compound, case, method, "binding energy of occupied level 1, counted from the highest, with levels of like energy grouped [eV]", "binding energy of occupied level 2, counted from the highest, with levels of like energy grouped [eV]", "binding energy of occupied level 3, counted from the highest, with levels of like energy grouped [eV]", "binding energy of occupied level 4, counted from the highest, with levels of like energy grouped [eV]", "binding energy of occupied level 5, counted from the highest, with levels of like energy grouped [eV]", "binding energy of occupied level 6, counted from the highest, with levels of like energy grouped [eV]"
gaseous butyrolactone, name: γ-butyrolactone, G0W0@ωB97X-D3(BJ)//ωB97X-D3(BJ), 10.5, 11.3, 12.9, 13.0, 13.5, 14.5